substitutional N at the O site in a-InGaZnO with In:Ga:Zn = 2:1:3, at an O site originally bonded to Zn at 1.89 Å, In at 2.05 Å, In at 2.12 Å, Fermi level at the conduction band minimum, against ½N2 and ½O2 | r2SCAN (remark: a learned potential made the glass; not checked against measurements, and a related check on crystals missed; one site in one model) | defect formation energy, q = +1 4.99 eV | defect formation energy, q = -1 4.87 eV
Ru(C6H6) adsorbed on Ru(10-11) | rev-vdW-DF2 (remark: this method missed its lab check) | formation energy E<sub>f</sub> with respect to solid ruthenium and gaseous CH<sub>4</sub> and H<sub>2</sub> 4.91 eV
self-trapped holes (a peroxide at charge +2) in amorphous InGaZnO4, on atoms within a few Å of an O site at the top of the valence band, originally bonded to Ga at 1.79 Å, Zn at 1.90 Å, Zn at 2.05 Å, Fermi level at the conduction band minimum, against the perfect film | HISS (remark: a learned potential made the glass; not checked against measurements, and a related check on crystals missed; a single hole may be bound too weakly; one site in one model) | defect formation energy, q = +1 2.27 eV
interstitial Cl in amorphous In-Zn oxide (In:Zn = 1:5), at a site where it rests at charge -1 as a chloride ion, with Cl bonded to Zn at 2.38 Å, Zn at 2.44 Å, Zn at 2.66 Å, Fermi level at the conduction band minimum, against ½Cl2 | HISS (remark: a learned potential made the glass; not checked against measurements; one site in one model; includes a lasting rearrangement of the glass) | defect formation energy, q = -1 -1.16 eV
adsorbed CH<sub>2</sub>CH on the Al-terminated γ-TiAl(110) surface | RPBE//rev-vdW-DF2 (remark: the same calculation in rev-vdW-DF2 missed its lab check) | ΔE<sub>form</sub> (ref. CH<sub>4</sub>(g) and H<sub>2</sub>(g)) 2.66 eV
cyclic CCHCHCHCH adsorbed on Si-terminated CoSi<sub>2</sub>(111) | RPBE//rev-vdW-DF2 (remark: the same calculation in rev-vdW-DF2 missed its lab check) | ΔE<sub>form</sub> (ref. CH<sub>4</sub>(g) and H<sub>2</sub>(g)) 7.08 eV
COOH adsorbed on Mo(110) precovered with 10.7 F per nm², 1.12 nm² cell | rev-vdW-DF2 (remark: this method missed its lab check on clean surfaces; the layer rearranges into a higher form than its reference, and a lower one may exist; the layer has a lower arrangement that the search missed) | formation energy referenced to gas-phase H<sub>2</sub>O, CH<sub>4</sub> and H<sub>2</sub> 0.54 eV | shift in adsorption energy vs. the clean surface (positive if weaker) -0.02 eV
CCCHCCF<sub>2</sub>/θ-CuAl<sub>2</sub>(001) (Al-terminated) | r²SCAN+rVV10//rev-vdW-DF2 (remark: the same calculation in rev-vdW-DF2 missed its lab check) | formation energy referenced to gas-phase CH<sub>4</sub>, HF and H<sub>2</sub> 8.71 eV